DFT results

ferroelectric orthorhombic HfO2, point defect Ta_Hf, net spin moment: 2 μB for charge -1, 1 μB for charge -2 by DFT-r2SCAN (remark: one charge is never the lowest (negative U); from an extrapolated curve; such barriers missed their lab check, and real ones can be far lower) => classical e⁻ capture barrier (CCD curve crossing, q_initial = -1) 0.53 eV, Marcus barrier for electron capture in charge state -1 0.27 eV, non-radiative hole-capture barrier by Marcus theory, starting from charge state -2 1.12 eV
wurtzite GaN, point defect Ge_N, spin state with total moment 0 μB for defect charge +5 and 1 μB for defect charge +4, metastable form of the defect at charge +5 by DFT-HSE06 (remark: it has rearranged away from the named sites; the same atoms are lower as another defect; one charge is never the lowest (negative U); an unsure charge correction; one charge would lose its carrier to a band; such barriers missed their lab check, and real ones can be far lower) => classical hole-capture energy barrier from the crossing of the configuration-coordinate curves, initial charge +4 0.18 eV, non-radiative hole-capture barrier by Marcus theory, starting from charge state +4 0.17 eV
β-Si3N4, point defect Ge_N, N site surrounded by 3 Si atoms averaging 1.74 Å away, m_tot(q = -2) = 1 μB, m_tot(q = -3) = 0 μB by DFT-HSE06 (remark: it has rearranged away from the named sites; one charge is never the lowest (negative U); such barriers missed their lab check, and real ones can be far lower) => classical e⁻ capture barrier (CCD curve crossing, q_initial = -2) 0.14 eV, Marcus barrier for electron capture in charge state -2 0.13 eV, non-radiative hole-capture barrier by Marcus theory, starting from charge state -3 1.95 eV
InGaZnO4 (space group P2/m), interstitial H next to interstitial O, with its cations ordered, net spin 0 μB at charge +1 and 1 μB at charge 0, in a metastable form at charge +1 by HISS (remark: a lower electronic state was found; one charge is never the lowest (negative U); one vibration describes it poorly; from an extrapolated curve; such barriers missed their lab check, and real ones can be far lower) => classical e⁻ capture barrier (CCD curve crossing, q_initial = +1) 1.07 eV, Marcus barrier for electron capture in charge state +1 0.58 eV, non-radiative hole-capture barrier by Marcus theory, starting from charge state 0 0.10 eV
β-Ga2O3, point defect C_i, spin state with total moment 1 μB for defect charge +1 and 0 μB for defect charge 0, metastable form of the defect at charge +1 by DD-r2SCAN (remark: one charge is never the lowest (negative U); the host also self-traps holes; such barriers missed their lab check, and real ones can be far lower) => classical hole-capture energy barrier from the crossing of the configuration-coordinate curves, initial charge 0 1.33 eV, non-radiative hole-capture barrier by Marcus theory, starting from charge state 0 0.92 eV
low quartz (SiO2), vanadium incorporated on the Si sublattice, net spin moment: 1 μB for charge 0, 2 μB for charge -1 by DFT-r2SCAN (remark: from an extrapolated curve; such barriers missed their lab check, and real ones can be far lower) => classical hole-capture energy barrier from the crossing of the configuration-coordinate curves, initial charge -1 2.45 eV
diamond cubic Si, point defect Y_Si, net spin moment: 1 μB for charge 0, 0 μB for charge -1 by DFT-r2SCAN (remark: from an extrapolated curve; such barriers missed their lab check, and real ones can be far lower) => classical e⁻ capture barrier (CCD curve crossing, q_initial = 0) 0.12 eV, classical hole-capture energy barrier from the crossing of the configuration-coordinate curves, initial charge -1 0.26 eV
alpha-Al2O3 (space group R-3c), S on O's site, net spin 0 μB at charge +4 and 1 μB at charge +3 by HISS (remark: it has rearranged away from the named sites; one charge is never the lowest (negative U); an unsure charge correction; the carrier changes its orbital on the way; from an extrapolated curve; such barriers missed their lab check, and real ones can be far lower) => classical e⁻ capture barrier (CCD curve crossing, q_initial = +4) 0.99 eV